First-principles data

Calculations on MnFePt2Ni4 in C2/m, No. 12 (uniaxially strained by +2.25% along [001], zero transverse strain) with PBE yield a mean distance to the nearest neighbour of 2.624 Å, a shortest distance from Fe to its first shell of neighbours of 2.624 Å and a longest distance from Fe to its first shell of neighbours of 2.666 Å. With PBEsol, we obtain for NbMoN2 in P-6, No. 174 (lattice parameters set to HfMoN2 values) a mean distance to the nearest neighbour of 2.064 Å and a mean distance from the Nb site to its first shell of neighbours of 2.146 Å. With r2SCAN, we obtain for a two-dimensional crystal of As2Te3 (both in-plane lattice constants changed by +1.2%) a mean distance to the nearest neighbour of 2.697 Å, a height between the outermost atoms of 6.041 Å, a shortest distance from As to its first shell of neighbours of 2.614 Å and a longest distance from As to its first shell of neighbours of 2.990 Å. With PBEsol, we obtain for Mn3Co3Ga2N2 in Pmmm (-3% biaxial strain in the (100) plane, other dimensions held) a mean distance to the nearest neighbour of 1.952 Å, a shortest distance from Co to its first shell of neighbours of 1.781 Å and a longest distance from Co to its first shell of neighbours of 1.803 Å. Calculations on TiW in Cmmm, No. 65 (uniaxially strained by +3.6% along [001], zero transverse strain) with PBE yield a mean distance to the nearest neighbour of 2.771 Å, a shortest distance from Ti to its first shell of neighbours of 2.771 Å and a longest distance from Ti to its first shell of neighbours of 2.814 Å. Calculations on TiSiO4 in F-43m, No. 216 ([110], [001] shear strain component = +1.2%) with PBE yield a mean distance to the nearest neighbour of 1.661 Å, a shortest distance from Si to its first shell of neighbours of 1.632 Å and a longest distance from Si to its first shell of neighbours of 1.633 Å. Calculations on a two-dimensional crystal of MnBiSbTe4 (both in-plane lattice constants changed by +1.2%) with PBE yield a mean distance to the nearest neighbour of 2.985 Å, a height between the outermost atoms of 10.64 Å, a shortest distance from Bi to its first shell of neighbours of 3.052 Å and a longest distance from Bi to its first shell of neighbours of 3.320 Å. Calculations on GeSi2O6 in C222, No. 21 (+1% equibiaxial strain in (001), other strain components zero) with LDA yield a mean distance to the nearest neighbour of 1.628 Å, a shortest distance from O to its first shell of neighbours of 1.614 Å and a longest distance from O to its first shell of neighbours of 1.727 Å. With r2SCAN, we obtain for ZnCd2Hg3S3Te3 in Cm, No. 8 (+1% equibiaxial strain in (001), other strain components zero) a mean distance to the nearest neighbour of 2.555 Å, a shortest distance from Te to its first shell of neighbours of 2.632 Å and a longest distance from Te to its first shell of neighbours of 2.841 Å. Calculations on ordered Ge0.25Si0.75O2 in C2, No. 5 (uniaxially strained by -3% along [001], zero transverse strain) with PBEsol yield a mean distance to the nearest neighbour of 1.634 Å, a shortest distance from O to its first shell of neighbours of 1.620 Å and a longest distance from O to its first shell of neighbours of 1.744 Å. Calculations on YbScSi2 in Amm2, No. 38 (+1.5% equibiaxial strain in (100), other strain components zero) with PBE yield a mean distance to the nearest neighbour of 2.675 Å, a shortest distance from Si to its first shell of neighbours of 2.436 Å and a longest distance from Si to its first shell of neighbours of 2.436 Å. With PBE, we obtain for ScLuBiAlO6 in R3, No. 146 (lattice parameters set to ScGaBiAlO6 values) a mean distance to the nearest neighbour of 1.965 Å and a mean distance from the Lu site to its 6 nearest neighbours of 2.145 Å.